Formula; Case; Method; Remark; Segregation energy from a substitutional site in bulk Rh (negative if bound) (most stable site) [eV]
Mg at the Σ3 symmetric tilt boundary with (111) boundary plane and [1-10] tilt axis in fcc Rh; one solute per 0.75 nm² of boundary area; RPBE; the same calculation in r2SCAN missed its lab check; -0.08